First-principles data

## bare (110) face of RuAl, surface Ru atom (bonded to 6 Al and 4 Ru, and to F of the adsorbate; level with the adsorbate-free surface's top heavy atom; one of 2 alike) beside reacted SiF4 (split into F3Si (on Ru) and F (on Al and Ru)), θ = 1.00 nm⁻²
r²SCAN ΔSCF on r²SCAN+rVV10 geometries results
remark: its lab check passed, but had no case like this; other products may be lower
Ru 3d5/2 core-level shift with respect to the substrate line: -0.14 eV
initial-state term of ΔE$_B$(Ru 3d5/2) relative to the substrate line: 0.03 eV
Ru 3d5/2 XPS shift due to final-state effects, measured from the substrate's own peak: -0.17 eV